Relaxed structures from a DFT study of these cases:
- a 2-atom Zn cluster on bare wurtzite ZnO(10-10)
- a single Zn adatom on bare wurtzite ZnO(10-10)
- a 3-atom Zn cluster on bare wurtzite ZnO(10-10)
- a 4-atom Zn cluster on bare wurtzite ZnO(10-10)
- a 5-atom Zn cluster on bare wurtzite ZnO(10-10)
- a 6-atom Zn cluster on bare wurtzite ZnO(10-10)

They can include metastable forms and reference structures, such as a clean host or a free molecule. Learned potentials proposed many of the starting structures, and made any amorphous part.

A slab (O64Zn67), relaxed in r2SCAN+rVV10 with the first 64 atoms held:
131
Lattice="12.9027 0 0 0 10.3924 0 0 0 27.8" pbc="T T F"
O 1.607 1.972 2
O 4.833 1.972 2
O 8.059 1.972 2
O 11.284 1.972 2
O 1.607 7.168 2
O 4.833 7.168 2
O 8.059 7.168 2
O 11.284 7.168 2
Zn 1.607 0.163 2.344
Zn 4.833 0.163 2.344
Zn 8.059 0.163 2.344
Zn 11.284 0.163 2.344
Zn 1.607 5.359 2.344
Zn 4.833 5.359 2.344
Zn 8.059 5.359 2.344
Zn 11.284 5.359 2.344
Zn 3.22 2.578 2.815
Zn 6.446 2.578 2.815
Zn 9.671 2.578 2.815
Zn 12.897 2.578 2.815
Zn 3.22 7.774 2.815
Zn 6.446 7.774 2.815
Zn 9.671 7.774 2.815
Zn 12.897 7.774 2.815
O 3.22 4.541 2.964
O 6.446 4.541 2.964
O 9.671 4.541 2.964
O 12.897 4.541 2.964
O 3.22 9.737 2.964
O 6.446 9.737 2.964
O 9.671 9.737 2.964
O 12.897 9.737 2.964
O 3.22 1.941 4.765
O 6.446 1.941 4.765
O 9.671 1.941 4.765
O 12.897 1.941 4.765
O 3.22 7.137 4.765
O 6.446 7.137 4.765
O 9.671 7.137 4.765
O 12.897 7.137 4.765
Zn 3.22 5.179 4.878
Zn 6.446 5.179 4.878
Zn 9.671 5.179 4.878
Zn 12.897 5.179 4.878
Zn 3.22 10.376 4.878
Zn 6.446 10.376 4.878
Zn 9.671 10.376 4.878
Zn 12.897 10.376 4.878
Zn 1.607 2.556 5.675
Zn 4.833 2.556 5.675
Zn 8.059 2.556 5.675
Zn 11.284 2.556 5.675
Zn 1.607 7.752 5.675
Zn 4.833 7.752 5.675
Zn 8.059 7.752 5.675
Zn 11.284 7.752 5.675
O 1.607 4.53 5.758
O 4.833 4.53 5.758
O 8.059 4.53 5.758
O 11.284 4.53 5.758
O 1.607 9.726 5.758
O 4.833 9.726 5.758
O 8.059 9.726 5.758
O 11.284 9.726 5.758
O 1.588 1.938 7.571
O 4.852 1.938 7.571
O 8.081 1.936 7.558
O 11.262 1.936 7.558
Zn 1.614 5.145 7.641
Zn 4.826 5.145 7.641
Zn 8.053 5.147 7.636
Zn 11.289 5.147 7.636
O 1.614 7.128 7.558
O 4.826 7.128 7.558
O 8.055 7.13 7.557
O 11.288 7.13 7.557
Zn 1.606 10.362 7.641
Zn 4.834 10.362 7.641
Zn 8.067 10.369 7.626
Zn 11.276 10.369 7.626
Zn 9.671 7.734 8.441
Zn 0 7.755 8.436
Zn 3.22 7.784 8.44
Zn 6.44 7.755 8.436
Zn 3.22 2.563 8.45
Zn 6.488 2.588 8.478
Zn 9.671 2.602 8.524
Zn 12.855 2.587 8.478
O -0.001 4.548 8.54
O 6.441 4.548 8.54
O 9.671 4.564 8.531
O 3.22 4.526 8.551
O 3.22 9.743 8.569
O 6.463 9.721 8.553
O 9.671 9.704 8.567
O 12.88 9.721 8.553
Zn 0.025 0.006 10.43
Zn 6.415 0.006 10.43
Zn 9.672 0.035 10.398
O 3.22 1.937 10.375
O 6.479 1.951 10.362
O 9.671 1.969 10.378
O 12.864 1.951 10.363
O 0.001 7.116 10.353
O 3.22 7.132 10.351
O 6.44 7.117 10.354
O 9.671 7.101 10.364
Zn 6.464 5.118 10.494
Zn 9.672 5.071 10.492
Zn 12.879 5.117 10.494
Zn 3.22 5.157 10.496
Zn 3.22 10.37 10.53
Zn 1.583 2.749 10.977
Zn 4.857 2.749 10.977
Zn 1.61 7.936 10.972
Zn 4.83 7.936 10.972
Zn 8.055 7.872 10.975
Zn 11.288 7.872 10.975
O 8.057 4.524 11.312
O 11.286 4.523 11.312
O 1.609 4.564 11.313
O 4.831 4.565 11.313
O 1.584 9.748 11.327
O 4.856 9.749 11.328
Zn 8.079 2.651 11.413
Zn 11.264 2.651 11.414
O 8.068 9.718 11.369
O 11.275 9.716 11.37
Zn 8.031 0.651 12.873
Zn 11.312 0.651 12.874
Zn 9.671 0.215 14.718

A slab (O64Zn67), relaxed in PBEsol with the first 64 atoms held:
131
Lattice="12.9027 0 0 0 10.3924 0 0 0 27.8" pbc="T T F"
O 1.607 1.972 2
O 4.833 1.972 2
O 8.059 1.972 2
O 11.284 1.972 2
O 1.607 7.168 2
O 4.833 7.168 2
O 8.059 7.168 2
O 11.284 7.168 2
Zn 1.607 0.163 2.344
Zn 4.833 0.163 2.344
Zn 8.059 0.163 2.344
Zn 11.284 0.163 2.344
Zn 1.607 5.359 2.344
Zn 4.833 5.359 2.344
Zn 8.059 5.359 2.344
Zn 11.284 5.359 2.344
Zn 3.22 2.578 2.815
Zn 6.446 2.578 2.815
Zn 9.671 2.578 2.815
Zn 12.897 2.578 2.815
Zn 3.22 7.774 2.815
Zn 6.446 7.774 2.815
Zn 9.671 7.774 2.815
Zn 12.897 7.774 2.815
O 3.22 4.541 2.964
O 6.446 4.541 2.964
O 9.671 4.541 2.964
O 12.897 4.541 2.964
O 3.22 9.737 2.964
O 6.446 9.737 2.964
O 9.671 9.737 2.964
O 12.897 9.737 2.964
O 3.22 1.941 4.765
O 6.446 1.941 4.765
O 9.671 1.941 4.765
O 12.897 1.941 4.765
O 3.22 7.137 4.765
O 6.446 7.137 4.765
O 9.671 7.137 4.765
O 12.897 7.137 4.765
Zn 3.22 5.179 4.878
Zn 6.446 5.179 4.878
Zn 9.671 5.179 4.878
Zn 12.897 5.179 4.878
Zn 3.22 10.376 4.878
Zn 6.446 10.376 4.878
Zn 9.671 10.376 4.878
Zn 12.897 10.376 4.878
Zn 1.607 2.556 5.675
Zn 4.833 2.556 5.675
Zn 8.059 2.556 5.675
Zn 11.284 2.556 5.675
Zn 1.607 7.752 5.675
Zn 4.833 7.752 5.675
Zn 8.059 7.752 5.675
Zn 11.284 7.752 5.675
O 1.607 4.53 5.758
O 4.833 4.53 5.758
O 8.059 4.53 5.758
O 11.284 4.53 5.758
O 1.607 9.726 5.758
O 4.833 9.726 5.758
O 8.059 9.726 5.758
O 11.284 9.726 5.758
O 1.607 1.937 7.553
O 4.828 1.931 7.564
O 8.059 1.928 7.566
O 11.289 1.931 7.564
Zn 1.607 5.163 7.628
Zn 4.84 5.168 7.638
Zn 11.277 5.168 7.638
O 1.607 7.129 7.551
O 4.813 7.141 7.574
O 8.059 7.132 7.574
O 11.304 7.141 7.574
Zn 4.834 10.346 7.644
Zn 11.283 10.346 7.644
Zn 1.607 10.361 7.624
Zn 8.059 5.154 7.652
Zn 8.059 10.34 7.655
Zn 6.443 2.579 8.446
Zn 9.674 2.579 8.446
Zn 0.005 2.579 8.453
Zn 3.209 2.579 8.452
O 3.218 4.542 8.549
O 12.899 4.542 8.549
Zn 0.03 7.765 8.502
Zn 3.184 7.765 8.502
Zn 6.434 7.77 8.459
Zn 9.684 7.771 8.459
O 6.441 4.541 8.572
O 9.676 4.541 8.572
O 0.009 9.736 8.558
O 3.205 9.736 8.558
O 6.44 9.734 8.575
O 9.677 9.734 8.575
O 0.011 1.903 10.342
O 3.204 1.903 10.342
O 6.44 1.935 10.369
O 9.678 1.935 10.369
Zn 3.243 5.227 10.435
Zn 12.875 5.227 10.436
O 6.433 7.134 10.386
O 9.684 7.134 10.386
O 0.048 7.183 10.398
O 3.167 7.183 10.398
Zn 6.434 5.167 10.533
Zn 9.683 5.167 10.533
Zn 3.219 10.306 10.456
Zn 12.898 10.306 10.457
Zn 6.433 10.361 10.533
Zn 9.684 10.361 10.534
Zn 4.808 2.757 10.938
Zn 11.309 2.757 10.938
Zn 8.059 2.768 10.955
Zn 4.805 7.953 10.992
Zn 8.058 7.963 10.963
Zn 11.312 7.952 10.992
Zn 1.607 2.65 11.178
O 1.607 4.531 11.282
O 4.798 4.56 11.337
O 8.059 4.57 11.344
O 11.319 4.561 11.338
O 8.059 9.768 11.343
O 4.811 9.77 11.368
O 11.306 9.769 11.368
O 1.607 9.712 11.495
Zn 1.607 7.722 11.628
Zn 1.607 0.768 12.799
Zn 1.609 5.7 13.023
Zn 1.614 3.379 13.949

A slab (O64Zn67), relaxed in rev-vdW-DF2 with the first 64 atoms held:
131
Lattice="12.9027 0 0 0 10.3924 0 0 0 27.8" pbc="T T F"
O 1.607 1.972 2
O 4.833 1.972 2
O 8.059 1.972 2
O 11.284 1.972 2
O 1.607 7.168 2
O 4.833 7.168 2
O 8.059 7.168 2
O 11.284 7.168 2
Zn 1.607 0.163 2.344
Zn 4.833 0.163 2.344
Zn 8.059 0.163 2.344
Zn 11.284 0.163 2.344
Zn 1.607 5.359 2.344
Zn 4.833 5.359 2.344
Zn 8.059 5.359 2.344
Zn 11.284 5.359 2.344
Zn 3.22 2.578 2.815
Zn 6.446 2.578 2.815
Zn 9.671 2.578 2.815
Zn 12.897 2.578 2.815
Zn 3.22 7.774 2.815
Zn 6.446 7.774 2.815
Zn 9.671 7.774 2.815
Zn 12.897 7.774 2.815
O 3.22 4.541 2.964
O 6.446 4.541 2.964
O 9.671 4.541 2.964
O 12.897 4.541 2.964
O 3.22 9.737 2.964
O 6.446 9.737 2.964
O 9.671 9.737 2.964
O 12.897 9.737 2.964
O 3.22 1.941 4.765
O 6.446 1.941 4.765
O 9.671 1.941 4.765
O 12.897 1.941 4.765
O 3.22 7.137 4.765
O 6.446 7.137 4.765
O 9.671 7.137 4.765
O 12.897 7.137 4.765
Zn 3.22 5.179 4.878
Zn 6.446 5.179 4.878
Zn 9.671 5.179 4.878
Zn 12.897 5.179 4.878
Zn 3.22 10.376 4.878
Zn 6.446 10.376 4.878
Zn 9.671 10.376 4.878
Zn 12.897 10.376 4.878
Zn 1.607 2.556 5.675
Zn 4.833 2.556 5.675
Zn 8.059 2.556 5.675
Zn 11.284 2.556 5.675
Zn 1.607 7.752 5.675
Zn 4.833 7.752 5.675
Zn 8.059 7.752 5.675
Zn 11.284 7.752 5.675
O 1.607 4.53 5.758
O 4.833 4.53 5.758
O 8.059 4.53 5.758
O 11.284 4.53 5.758
O 1.607 9.726 5.758
O 4.833 9.726 5.758
O 8.059 9.726 5.758
O 11.284 9.726 5.758
O 1.607 1.936 7.572
O 4.827 1.935 7.586
O 8.058 1.932 7.588
O 11.29 1.935 7.586
O 1.607 7.129 7.571
O 4.815 7.14 7.595
O 8.059 7.133 7.595
O 11.302 7.14 7.595
Zn 1.607 10.348 7.648
Zn 8.058 5.144 7.679
Zn 1.607 5.153 7.651
Zn 4.839 5.156 7.664
Zn 11.278 5.156 7.664
Zn 4.838 10.339 7.667
Zn 8.059 10.334 7.68
Zn 11.279 10.339 7.667
Zn 0.009 2.562 8.517
Zn 3.205 2.562 8.516
Zn 6.441 2.567 8.507
Zn 9.675 2.567 8.507
Zn 6.434 7.759 8.516
Zn 9.683 7.759 8.516
O 3.216 4.54 8.607
O 6.441 4.542 8.634
O 9.676 4.542 8.634
O 12.901 4.54 8.608
Zn 0.028 7.75 8.555
Zn 3.187 7.75 8.554
O 0.005 9.734 8.608
O 3.209 9.734 8.607
O 6.441 9.735 8.635
O 9.676 9.735 8.635
O 0.02 1.911 10.422
O 3.194 1.911 10.421
O 6.438 1.935 10.446
O 9.678 1.936 10.446
Zn 3.23 5.192 10.515
Zn 12.887 5.192 10.515
O 6.432 7.133 10.459
O 9.686 7.133 10.46
O 0.05 7.167 10.465
O 3.165 7.167 10.465
Zn 3.217 10.307 10.521
Zn 12.9 10.307 10.522
Zn 6.429 5.156 10.617
Zn 9.687 5.156 10.617
Zn 6.432 10.35 10.613
Zn 9.685 10.35 10.613
Zn 4.803 2.732 11.09
Zn 8.058 2.745 11.105
Zn 11.313 2.733 11.089
Zn 4.798 7.929 11.126
Zn 8.059 7.939 11.11
Zn 11.319 7.93 11.127
Zn 1.607 2.623 11.357
O 1.607 4.525 11.443
O 4.792 4.557 11.462
O 8.058 4.567 11.463
O 11.324 4.557 11.461
O 4.804 9.764 11.474
O 8.059 9.763 11.461
O 11.313 9.765 11.474
O 1.608 9.713 11.564
Zn 1.608 7.739 11.689
Zn 1.612 0.721 12.988
Zn 1.609 5.761 13.15
Zn 1.608 3.488 14.363

A slab (O64Zn67), relaxed in PBEsol with the first 64 atoms held:
131
Lattice="12.9027 0 0 0 10.3924 0 0 0 27.8" pbc="T T F"
O 1.607 1.972 2
O 4.833 1.972 2
O 8.059 1.972 2
O 11.284 1.972 2
O 1.607 7.168 2
O 4.833 7.168 2
O 8.059 7.168 2
O 11.284 7.168 2
Zn 1.607 0.163 2.344
Zn 4.833 0.163 2.344
Zn 8.059 0.163 2.344
Zn 11.284 0.163 2.344
Zn 1.607 5.359 2.344
Zn 4.833 5.359 2.344
Zn 8.059 5.359 2.344
Zn 11.284 5.359 2.344
Zn 3.22 2.578 2.815
Zn 6.446 2.578 2.815
Zn 9.671 2.578 2.815
Zn 12.897 2.578 2.815
Zn 3.22 7.774 2.815
Zn 6.446 7.774 2.815
Zn 9.671 7.774 2.815
Zn 12.897 7.774 2.815
O 3.22 4.541 2.964
O 6.446 4.541 2.964
O 9.671 4.541 2.964
O 12.897 4.541 2.964
O 3.22 9.737 2.964
O 6.446 9.737 2.964
O 9.671 9.737 2.964
O 12.897 9.737 2.964
O 3.22 1.941 4.765
O 6.446 1.941 4.765
O 9.671 1.941 4.765
O 12.897 1.941 4.765
O 3.22 7.137 4.765
O 6.446 7.137 4.765
O 9.671 7.137 4.765
O 12.897 7.137 4.765
Zn 3.22 5.179 4.878
Zn 6.446 5.179 4.878
Zn 9.671 5.179 4.878
Zn 12.897 5.179 4.878
Zn 3.22 10.376 4.878
Zn 6.446 10.376 4.878
Zn 9.671 10.376 4.878
Zn 12.897 10.376 4.878
Zn 1.607 2.556 5.675
Zn 4.833 2.556 5.675
Zn 8.059 2.556 5.675
Zn 11.284 2.556 5.675
Zn 1.607 7.752 5.675
Zn 4.833 7.752 5.675
Zn 8.059 7.752 5.675
Zn 11.284 7.752 5.675
O 1.607 4.53 5.758
O 4.833 4.53 5.758
O 8.059 4.53 5.758
O 11.284 4.53 5.758
O 1.607 9.726 5.758
O 4.833 9.726 5.758
O 8.059 9.726 5.758
O 11.284 9.726 5.758
O 1.59 1.938 7.574
O 4.85 1.938 7.574
O 8.077 1.937 7.562
O 11.266 1.937 7.562
Zn 1.614 5.145 7.645
Zn 4.826 5.145 7.645
Zn 8.054 5.148 7.639
Zn 11.289 5.148 7.639
O 1.613 7.128 7.563
O 4.826 7.128 7.563
O 8.055 7.132 7.563
O 11.287 7.132 7.563
Zn 1.608 10.361 7.644
Zn 4.832 10.361 7.644
Zn 8.065 10.369 7.63
Zn 11.278 10.369 7.63
Zn 9.671 7.739 8.45
Zn 0 7.758 8.444
Zn 3.22 7.784 8.448
Zn 6.439 7.758 8.444
Zn 3.22 2.566 8.456
Zn 6.483 2.589 8.482
Zn 9.671 2.604 8.52
Zn 12.859 2.589 8.482
O 9.671 4.567 8.545
O 3.22 4.53 8.564
O 6.442 4.55 8.553
O 12.901 4.55 8.553
O 3.22 9.745 8.582
O 6.461 9.725 8.565
O 9.671 9.711 8.577
O 12.882 9.725 8.565
Zn 0.031 0.008 10.448
Zn 6.409 0.008 10.448
Zn 9.671 0.04 10.412
O 3.22 1.935 10.386
O 6.474 1.954 10.374
O 9.671 1.976 10.379
O 12.869 1.954 10.374
O 0.003 7.116 10.368
O 3.22 7.131 10.366
O 6.437 7.116 10.368
O 9.671 7.104 10.381
Zn 6.461 5.12 10.51
Zn 9.671 5.077 10.507
Zn 12.882 5.12 10.51
Zn 3.22 5.158 10.515
Zn 3.22 10.37 10.547
Zn 1.588 2.767 10.968
Zn 4.852 2.767 10.968
Zn 8.053 7.891 10.967
Zn 11.29 7.891 10.967
Zn 1.611 7.955 10.967
Zn 4.829 7.955 10.967
O 8.057 4.539 11.338
O 11.286 4.539 11.338
O 1.608 4.574 11.344
O 4.832 4.574 11.344
Zn 8.076 2.667 11.394
Zn 11.266 2.667 11.394
O 8.067 9.729 11.385
O 11.276 9.729 11.385
O 1.585 9.759 11.361
O 4.854 9.759 11.361
Zn 8.037 0.68 12.881
Zn 11.305 0.68 12.881
Zn 9.671 0.384 14.757

A slab (O64Zn67), relaxed in rev-vdW-DF2 with the first 64 atoms held:
131
Lattice="12.9027 0 0 0 10.3924 0 0 0 27.8" pbc="T T F"
O 1.607 1.972 2
O 4.833 1.972 2
O 8.059 1.972 2
O 11.284 1.972 2
O 1.607 7.168 2
O 4.833 7.168 2
O 8.059 7.168 2
O 11.284 7.168 2
Zn 1.607 0.163 2.344
Zn 4.833 0.163 2.344
Zn 8.059 0.163 2.344
Zn 11.284 0.163 2.344
Zn 1.607 5.359 2.344
Zn 4.833 5.359 2.344
Zn 8.059 5.359 2.344
Zn 11.284 5.359 2.344
Zn 3.22 2.578 2.815
Zn 6.446 2.578 2.815
Zn 9.671 2.578 2.815
Zn 12.897 2.578 2.815
Zn 3.22 7.774 2.815
Zn 6.446 7.774 2.815
Zn 9.671 7.774 2.815
Zn 12.897 7.774 2.815
O 3.22 4.541 2.964
O 6.446 4.541 2.964
O 9.671 4.541 2.964
O 12.897 4.541 2.964
O 3.22 9.737 2.964
O 6.446 9.737 2.964
O 9.671 9.737 2.964
O 12.897 9.737 2.964
O 3.22 1.941 4.765
O 6.446 1.941 4.765
O 9.671 1.941 4.765
O 12.897 1.941 4.765
O 3.22 7.137 4.765
O 6.446 7.137 4.765
O 9.671 7.137 4.765
O 12.897 7.137 4.765
Zn 3.22 5.179 4.878
Zn 6.446 5.179 4.878
Zn 9.671 5.179 4.878
Zn 12.897 5.179 4.878
Zn 3.22 10.376 4.878
Zn 6.446 10.376 4.878
Zn 9.671 10.376 4.878
Zn 12.897 10.376 4.878
Zn 1.607 2.556 5.675
Zn 4.833 2.556 5.675
Zn 8.059 2.556 5.675
Zn 11.284 2.556 5.675
Zn 1.607 7.752 5.675
Zn 4.833 7.752 5.675
Zn 8.059 7.752 5.675
Zn 11.284 7.752 5.675
O 1.607 4.53 5.758
O 4.833 4.53 5.758
O 8.059 4.53 5.758
O 11.284 4.53 5.758
O 1.607 9.726 5.758
O 4.833 9.726 5.758
O 8.059 9.726 5.758
O 11.284 9.726 5.758
O 1.592 1.941 7.595
O 4.848 1.941 7.595
O 8.079 1.94 7.586
O 11.263 1.94 7.586
O 1.615 7.131 7.584
O 4.825 7.131 7.584
O 8.057 7.133 7.583
O 11.285 7.133 7.583
Zn 1.614 5.138 7.668
Zn 4.826 5.138 7.668
Zn 8.056 5.138 7.663
Zn 11.287 5.138 7.663
Zn 1.611 10.352 7.668
Zn 4.829 10.352 7.669
Zn 8.066 10.36 7.655
Zn 11.277 10.36 7.655
Zn 3.22 2.558 8.514
Zn 6.482 2.576 8.538
Zn 12.861 2.576 8.538
Zn -0.001 7.745 8.499
Zn 6.441 7.745 8.499
Zn 9.671 7.735 8.506
Zn 3.22 7.773 8.509
Zn 9.671 2.582 8.591
O 3.22 4.534 8.625
O 6.442 4.552 8.609
O 9.671 4.561 8.603
O 12.901 4.552 8.609
O 3.22 9.747 8.645
O 6.458 9.725 8.616
O 9.671 9.719 8.639
O 12.884 9.725 8.616
O 6.478 1.952 10.444
O 12.865 1.952 10.444
O 0.004 7.121 10.438
O 3.22 7.136 10.444
O 6.436 7.12 10.437
O 9.672 7.108 10.448
Zn 9.671 0.025 10.506
O 3.22 1.936 10.458
O 9.672 1.976 10.478
Zn 0.024 10.384 10.515
Zn 6.416 10.384 10.515
Zn 6.459 5.114 10.582
Zn 9.672 5.072 10.577
Zn 12.884 5.115 10.582
Zn 3.22 5.151 10.594
Zn 3.22 10.361 10.632
Zn 1.585 2.746 11.11
Zn 4.856 2.745 11.109
Zn 1.609 7.937 11.116
Zn 4.832 7.937 11.116
Zn 8.053 7.872 11.107
Zn 11.289 7.873 11.108
Zn 8.07 2.666 11.514
Zn 11.274 2.666 11.513
O 1.608 4.571 11.459
O 4.833 4.571 11.459
O 8.057 4.551 11.451
O 11.287 4.551 11.451
O 8.064 9.727 11.5
O 11.279 9.729 11.501
O 1.579 9.762 11.477
O 4.861 9.762 11.477
Zn 7.962 0.688 13.062
Zn 11.388 0.688 13.063
Zn 9.674 0.257 14.991

A slab (O64Zn68), relaxed in r2SCAN+rVV10 with the first 64 atoms held:
132
Lattice="12.9027 0 0 0 10.3924 0 0 0 27.8" pbc="T T F"
O 1.607 1.972 2
O 4.833 1.972 2
O 8.059 1.972 2
O 11.284 1.972 2
O 1.607 7.168 2
O 4.833 7.168 2
O 8.059 7.168 2
O 11.284 7.168 2
Zn 1.607 0.163 2.344
Zn 4.833 0.163 2.344
Zn 8.059 0.163 2.344
Zn 11.284 0.163 2.344
Zn 1.607 5.359 2.344
Zn 4.833 5.359 2.344
Zn 8.059 5.359 2.344
Zn 11.284 5.359 2.344
Zn 3.22 2.578 2.815
Zn 6.446 2.578 2.815
Zn 9.671 2.578 2.815
Zn 12.897 2.578 2.815
Zn 3.22 7.774 2.815
Zn 6.446 7.774 2.815
Zn 9.671 7.774 2.815
Zn 12.897 7.774 2.815
O 3.22 4.541 2.964
O 6.446 4.541 2.964
O 9.671 4.541 2.964
O 12.897 4.541 2.964
O 3.22 9.737 2.964
O 6.446 9.737 2.964
O 9.671 9.737 2.964
O 12.897 9.737 2.964
O 3.22 1.941 4.765
O 6.446 1.941 4.765
O 9.671 1.941 4.765
O 12.897 1.941 4.765
O 3.22 7.137 4.765
O 6.446 7.137 4.765
O 9.671 7.137 4.765
O 12.897 7.137 4.765
Zn 3.22 5.179 4.878
Zn 6.446 5.179 4.878
Zn 9.671 5.179 4.878
Zn 12.897 5.179 4.878
Zn 3.22 10.376 4.878
Zn 6.446 10.376 4.878
Zn 9.671 10.376 4.878
Zn 12.897 10.376 4.878
Zn 1.607 2.556 5.675
Zn 4.833 2.556 5.675
Zn 8.059 2.556 5.675
Zn 11.284 2.556 5.675
Zn 1.607 7.752 5.675
Zn 4.833 7.752 5.675
Zn 8.059 7.752 5.675
Zn 11.284 7.752 5.675
O 1.607 4.53 5.758
O 4.833 4.53 5.758
O 8.059 4.53 5.758
O 11.284 4.53 5.758
O 1.607 9.726 5.758
O 4.833 9.726 5.758
O 8.059 9.726 5.758
O 11.284 9.726 5.758
O 8.077 1.937 7.548
O 4.814 7.13 7.548
O 1.61 1.938 7.57
O 4.835 1.946 7.567
O 11.267 1.944 7.573
Zn 4.793 5.168 7.613
Zn 8.085 5.18 7.606
O 1.636 7.138 7.587
O 8.053 7.145 7.564
O 11.284 7.129 7.578
Zn 1.599 10.349 7.638
Zn 4.81 10.368 7.617
Zn 8.101 10.367 7.603
Zn 11.293 10.359 7.634
Zn 11.273 5.149 7.659
Zn 1.609 5.162 7.655
Zn 6.471 2.573 8.447
Zn 12.891 2.574 8.449
O 6.445 4.531 8.447
Zn 6.413 7.777 8.437
Zn 3.227 2.596 8.453
Zn 9.649 2.61 8.473
Zn 9.662 7.742 8.478
Zn 0.009 7.775 8.453
Zn 3.256 7.762 8.536
O 3.216 9.73 8.536
O 6.467 9.736 8.458
O 9.678 9.712 8.549
O 12.893 4.537 8.568
O 3.226 4.557 8.603
O 9.644 4.572 8.61
O 12.891 9.739 8.568
O 6.516 1.961 10.326
Zn 6.447 5.207 10.256
O 6.378 7.152 10.321
Zn 6.479 10.386 10.284
Zn 9.734 0.003 10.413
O 3.206 1.943 10.365
O 12.894 1.934 10.377
O 9.653 1.968 10.358
O 0.007 7.141 10.38
O 9.622 7.104 10.415
Zn 3.179 10.351 10.444
Zn 3.263 5.2 10.545
Zn 12.877 5.173 10.515
O 3.329 7.169 10.462
Zn 12.895 10.351 10.524
Zn 9.569 5.12 10.576
Zn 1.6 2.784 10.97
Zn 11.28 2.759 10.985
Zn 1.654 7.913 11.01
Zn 11.267 7.918 10.975
Zn 4.848 2.581 11.068
Zn 7.979 7.848 11.057
O 4.874 9.852 11.191
O 4.935 4.508 11.32
O 1.622 4.595 11.317
O 11.24 4.575 11.326
O 1.611 9.741 11.327
O 8.082 9.72 11.298
O 11.264 9.736 11.33
Zn 8.108 2.566 11.421
O 7.877 4.523 11.445
Zn 4.898 7.844 11.491
Zn 6.294 4.044 12.746
Zn 7.993 0.502 12.867
Zn 5.437 9.674 13.136
Zn 6.016 1.728 13.616

A slab (O64Zn68), relaxed in r2SCAN+rVV10 with the first 64 atoms held:
132
Lattice="12.9027 0 0 0 10.3924 0 0 0 27.8" pbc="T T F"
O 1.607 1.972 2
O 4.833 1.972 2
O 8.059 1.972 2
O 11.284 1.972 2
O 1.607 7.168 2
O 4.833 7.168 2
O 8.059 7.168 2
O 11.284 7.168 2
Zn 1.607 0.163 2.344
Zn 4.833 0.163 2.344
Zn 8.059 0.163 2.344
Zn 11.284 0.163 2.344
Zn 1.607 5.359 2.344
Zn 4.833 5.359 2.344
Zn 8.059 5.359 2.344
Zn 11.284 5.359 2.344
Zn 3.22 2.578 2.815
Zn 6.446 2.578 2.815
Zn 9.671 2.578 2.815
Zn 12.897 2.578 2.815
Zn 3.22 7.774 2.815
Zn 6.446 7.774 2.815
Zn 9.671 7.774 2.815
Zn 12.897 7.774 2.815
O 3.22 4.541 2.964
O 6.446 4.541 2.964
O 9.671 4.541 2.964
O 12.897 4.541 2.964
O 3.22 9.737 2.964
O 6.446 9.737 2.964
O 9.671 9.737 2.964
O 12.897 9.737 2.964
O 3.22 1.941 4.765
O 6.446 1.941 4.765
O 9.671 1.941 4.765
O 12.897 1.941 4.765
O 3.22 7.137 4.765
O 6.446 7.137 4.765
O 9.671 7.137 4.765
O 12.897 7.137 4.765
Zn 3.22 5.179 4.878
Zn 6.446 5.179 4.878
Zn 9.671 5.179 4.878
Zn 12.897 5.179 4.878
Zn 3.22 10.376 4.878
Zn 6.446 10.376 4.878
Zn 9.671 10.376 4.878
Zn 12.897 10.376 4.878
Zn 1.607 2.556 5.675
Zn 4.833 2.556 5.675
Zn 8.059 2.556 5.675
Zn 11.284 2.556 5.675
Zn 1.607 7.752 5.675
Zn 4.833 7.752 5.675
Zn 8.059 7.752 5.675
Zn 11.284 7.752 5.675
O 1.607 4.53 5.758
O 4.833 4.53 5.758
O 8.059 4.53 5.758
O 11.284 4.53 5.758
O 1.607 9.726 5.758
O 4.833 9.726 5.758
O 8.059 9.726 5.758
O 11.284 9.726 5.758
O 1.607 1.938 7.552
O 4.833 1.938 7.553
O 8.044 1.941 7.575
O 11.3 1.941 7.575
Zn 1.567 5.169 7.604
Zn 4.875 5.168 7.604
O 1.598 7.143 7.565
O 4.844 7.142 7.565
O 8.061 7.122 7.567
O 11.282 7.122 7.567
Zn 1.592 10.371 7.618
Zn 4.849 10.372 7.618
Zn 8.059 10.359 7.643
Zn 11.285 10.359 7.643
Zn 8.059 5.139 7.655
Zn 11.284 5.14 7.655
O 3.22 4.542 8.433
Zn 3.221 7.787 8.401
Zn 9.672 7.777 8.447
Zn 0.023 2.599 8.472
Zn 3.219 2.572 8.47
Zn 6.418 2.597 8.471
Zn 9.672 2.566 8.455
Zn 6.459 7.762 8.456
Zn 12.885 7.762 8.456
O 9.672 4.53 8.578
O 0.009 4.564 8.604
O 6.432 4.563 8.604
O 0.009 9.728 8.582
O 3.221 9.742 8.551
O 6.433 9.729 8.582
O 9.672 9.74 8.577
Zn 3.22 5.177 10.238
O 3.217 2 10.344
O 3.22 7.156 10.336
Zn 3.222 0.055 10.37
O 9.671 1.94 10.388
O 0.025 1.986 10.37
O 6.415 1.984 10.371
O 0.002 7.117 10.386
O 6.439 7.117 10.386
O 9.673 7.135 10.37
Zn 6.477 0.028 10.46
Zn 12.87 0.03 10.459
Zn 9.673 5.163 10.526
Zn 9.672 10.367 10.534
Zn 0.053 5.134 10.555
Zn 6.388 5.134 10.556
Zn 8.051 2.762 10.995
Zn 11.29 2.761 10.996
Zn 1.603 7.916 10.983
Zn 4.837 7.915 10.985
Zn 8.06 7.943 10.989
Zn 11.284 7.945 10.988
O 8.035 4.58 11.342
O 11.309 4.579 11.343
O 8.034 9.758 11.343
O 11.312 9.76 11.342
Zn 1.599 2.616 11.38
Zn 4.834 2.619 11.365
O 1.749 4.589 11.405
O 4.692 4.588 11.402
O 1.632 9.753 11.405
O 4.812 9.753 11.404
Zn 3.225 4.263 12.83
Zn 1.797 0.612 12.925
Zn 4.642 0.606 12.925
Zn 3.227 2.241 14.051
